DFT results

gaseous SbH2F, name: fluorodihydridoantimony | ωB97M-V without VV10//ωB97X-D3(BJ) | permanent dipole moment 2.54 D
wurtzite gallium(III) nitride, Ta replacing Ga | DD-RSH-CAM | nearest-neighbor Ta-N distance (charge state +2) 1.94 angstrom | off-centre displacement of the Ta atom at charge +2 0.04 angstrom | nearest-neighbor Ta-N distance (charge state +1) 1.97 angstrom | off-centre displacement of the Ta atom at charge +1 0.11 angstrom
gaseous HfPhCl3 | PBE0-D3(BJ) | dipole moment μ 2.30 D | ε_HOMO -7.73 eV | computed HOMO-LUMO separation 5.60 eV | ZPE correction to the electronic energy 245.5 kJ mol⁻¹ | absolute entropy at 298 K (standard state) 472 J/(mol K) | harmonic wavenumber of the most intense infrared absorption 389 1/cm
a-In–Ga–Zn–O with cation ratio In:Ga:Zn = 1:1:4, In atom (with a share of the trapped electrons; neighbours O at 2.08, 2.13 and 2.14 Å; nearest metal In at 2.66 Å; 4.4 Å from the defect) at interstitial H (charge -1; as a hydroxyl; nearest metals Zn at 2.2 Å, Zn at 2.3 Å, In at 2.5 Å, Zn at 2.7 Å and Zn at 2.9 Å) | LAK on r²SCAN geometries (remark: such values missed their lab check, which had only other elements; a learned potential made the glass; metals trap two of the electrons, and in HSE06 such forms are almost never as stable as charge +1; includes a lasting rearrangement of the glass) | ¹¹⁵In NMR quadrupolar coupling parameter C_Q -410 MHz | quadrupolar asymmetry parameter η_Q 0.23
disordered RuO2 layer on Ru(0001), with 3.8 OH per nm² (a model of ruthenium's native oxide) versus amorphous SiO2 with 4.1 OH per nm², initial uptake of HfCl4 after the inhibitor aniline (100 Pa; a layer with a one-molecule gap in each cell wherever it stays), precursor pressure at the surface 10 Pa | transition-state theory on optB88-vdW//r²SCAN+rVV10 (no better than guessing on published processes) (remark: r2SCAN+rVV10 missed its lab check on sticking probabilities; first steps on ideal surfaces, not a film's selectivity; one patch of a glass that a learned potential made; the slab has a lower form; this approach missed its lab check on selectivity; uptake on oxidised Ru may be too high) | lg of the uptake rate on surface-oxidised Ru relative to that on SiO2, at 250 °C 0.0 | lg of the uptake rate on surface-oxidised Ru relative to that on SiO2, at 350 °C 0.1
gaseous InMe(OH2), name: aqua(methyl)indium | ωB97M-V//ωB97X-D3(BJ) | cation relaxation energy (E_relaxed − E_neutral geometry) -0.34 eV
amorphous Zr2Al2O7, one H2O molecule, at one cell's lowest site, centred 2.08 Å from the nearest atom of the undisturbed glass, closest contact H to O 1.44 Å | r²SCAN+rVV10 (remark: not checked against measurements; a learned potential made the glass; for the intact gas, which may also react with the glass) | incorporation energy relative to the isolated gas species (negative if bound) -0.94 eV | zero-point energy correction to the solution energy 0.09 eV
β-silicon nitride (P63/m), Ag replacing Si, spin magnetic moments of 2 and 1 μB in charge states -1 and -2, respectively | HSE06 hybrid DFT (remark: such values missed their lab check) | reorganization energy in charge state -1, from the optimized geometry of charge state -2 0.56 eV | Huang–Rhys factor in charge state -1, starting from the geometry of charge state -2 11 | ħω_eff, charge state q = -1, along the -1/-2 configuration coordinate 38 meV | reorganization energy in charge state -2, from the optimized geometry of charge state -1 0.60 eV | Huang–Rhys factor in charge state -2, starting from the geometry of charge state -1 11 | ħω_eff, charge state q = -2, along the -1/-2 configuration coordinate 40 meV
Ge–H bond-breaking reaction between the OH⁻ anion and the Ge model cluster GeH(GeH3)2-H with water as solvent, direct mechanism with no adduct intermediate, 3 additional explicit waters, etchant concentration 1 mol/L | LC-ωPBE-D3(BJ)/SMD//B3LYP-D4 (remark: this method missed its lab check; the change with temperature is unreliable; rough, as its top isn't a saddle; ωB97M-V's barriers for Ge and SiGe are far above those from measured etch rates) | log10 of the Eyring rate constant per bond (s⁻¹) at 80 °C and 1 M etchant -7.3
ZrO2 (polar orthorhombic, Pca2_1) co-doped with Ga on 6.25% and Sc on 6.25% of cation sites, with charge-compensating vacancies on 3.12% of the O sublattice, unstressed, one Zr28Ga2Sc2O62 SQS, +P to −P along the lowest unconstrained path located, 32 f.u. switched | HSE06 on r²SCAN+rVV10 geometries (remark: not checked against measurements; the polar phase is strongly distorted) | polarization switching barrier 46.0 meV per formula unit
aqueous cleavage of the Si-H bond of Si(OSiH3)3-H (a cluster model of silicon's native oxide) by water (helped by ethylenediamine), 3 additional explicit water molecules, 1 M etchant, associative mechanism | LC-ωPBE-D3(BJ)/SMD//B3LYP-D4 (remark: this method missed its lab check; the change with temperature is unreliable) | log10 of the Eyring rate constant per bond (s⁻¹) at 80 °C and 1 M etchant 1.4
CCCHCHCCO* fragmentation step giving CCHCHCC* + CO* on an Mo(111) slab | RPBE//rev-vdW-DF2 (remark: not checked against measurements) | ΔE_rxn (species adsorbed separately) 0.43 eV